Simulation summary

We ran DFT-PBEsol on thallium on the cadmium site (Tl_Cd) (site 2 of 4) in Cd₄S₃Te (#6) (1-in-16 replacement) and found that its ΔE_sub is 1.24 eV. We ran OFR2 on nickel on the zinc site (Ni_Zn) in RuTi₂Zn (#123) (1-in-8 replacement) (remark: doubtful: it includes the strain energy of another functional's geometry) and found that its ΔE_sub is -0.03 eV. We ran WC on oxygen on the sulfur site (O_S) in AuGaS₂ (#166) (1-in-14 replacement) (remark: doubtful: it includes the strain energy of another functional's geometry) and found that its ΔE_sub is -0.97 eV. When Ge substituting for Ga (site 4 of 4) in Ga7Al3 (P-1) (1 in 28) is calculated with DFT (LDA) (remark: doubtful: it includes the strain energy of another functional's geometry), the ΔE_sub is 0.12 eV. When arsenic on the tellurium site (As_Te) (site 3 of 4) in MgS₃Te₄Zn₆ (#8) (1-in-12 replacement) is calculated with DFT-HSE06 (remark: doubtful: it includes the strain energy of another functional's geometry), the ΔE_sub is 1.67 eV. We ran r2SCAN+D3(BJ) on gallium on the germanium site (Ga_Ge) in GeNaO₅Sb (#15) (1-in-6 replacement) and found that its ΔE_sub is 2.09 eV. When Cd substituting for Al (next to 1 C and 3 N) in Al6C3N2 (R-3m) (1 in 18) is calculated with DFT-r2SCAN, the ΔE_sub is 3.16 eV. When indium on the tungsten site (In_W) (site 1 of 2) in MoS₈SnW₂ (#25) (1-in-4 replacement) is calculated with rVV10, the ΔE_sub is 3.36 eV. We ran mBEEF on niobium on the zirconium site (Nb_Zr) in AsHfSbZr (#186) (1-in-8 replacement) (remark: doubtful: it includes the strain energy of another functional's geometry) and found that its ΔE_sub is 1.52 eV. We ran DFT-PBEsol on Zn substituting for Mn in Ti2MnIr2CoAl2 (P-4m2) (1 in 4) and found that its ΔE_sub is 0.68 eV. When palladium on the copper site (Pd_Cu) (site 2 of 5) in Cu₁₀SrZr (#47) (1-in-20 replacement) is calculated with MS-PBEl (remark: doubtful: it includes the strain energy of another functional's geometry), the ΔE_sub is -0.93 eV. When carbon on the gallium site (C_Ga) in hexagonal GaO₃Y (#185) (1-in-6 replacement) is calculated with DFT-PBEsol, the ΔE_sub is 5.05 eV.